formula; symmetry; system; method; remark; result
B2 Fe1 Os2 Zr1; Cmmm, No. 65; -; r²SCAN; doubtful: it includes the strain energy of another functional's geometry; energy relative to the composition-weighted average of ZrFe3B2 and ZrOs3B2 in their P6/mmm forms -67.81 meV atom⁻¹
Ti4GaAlN2; P-6m2; -; r²SCAN; -; "lattice parameter a 2.988 Å; cell length c 13.43 Å"
La1 N2 V1 (10-10) surface; P3121, No. 152; 16.0 Å slab; HSE06; doubtful: it includes the strain energy of another functional's geometry; surface energy 0.9 J m-2
Ag1 Pt1 (0001) surface; P-3m1, No. 164; 9.5 Å slab; N12; -; work function φ 4.4 eV
marcasite-type ruthenium dinitride (001) surface; -; 4.0 Å slab; HSE06; -; calculated E_gap 0.0 eV
Fe4 P4 Ta3 V1; Pm, No. 6; -; AM05; -; DOS within ~0.4 eV of E_F 0.544 states/eV per atom
germanium diiodide; R-3m, No. 166; 2D sheet, 2 ML; HISS; -; E_vac − E_CBM 3.5 eV
Al3 Ga1 Mg2 O8; R3m, No. 160; -; BEEF-vdW; -; "photon energy at which the absorption coefficient reaches 10 μm⁻¹ 5.235 eV; reflectivity R(λ = 589 nm) 8.252 %; 589 nm refractive index 1.806; imaginary refractive index (589 nm) 0.000; 193 nm refractive index 1.983; imaginary refractive index (193 nm) 0.272"